Computed values

At the LDA level, Hf3NbTi2N6 (space group C2/m) shows a density of states within about 0.4 eV of the Fermi level of 0.420 states/eV per atom.
At the GFN1-xTB (tight binding) level, Si4Ge2CSn (space group P3m1) (P3m1 ordered phase, 27% dissimilar pairs) shows a density of states within about 0.4 eV of the Fermi level of 0.211 states/eV per atom and an energy relative to the P3m1 order with 31% unlike pairs of -42.29 meV/atom.
According to PBE, Zr10Al6O (space group P-31m) (biaxially strained by -2.4% in the (11-20) plane) has a density of states within about 0.4 eV of the Fermi level of 0.821 states/eV per atom and a mean in-plane stress, positive in tension of -5.005 GPa.
According to r2SCAN+rVV10, SbBr4 (space group Cmmm) (remark: doubtful) has a density of states within about 0.4 eV of the Fermi level of 0.206 states/eV per atom.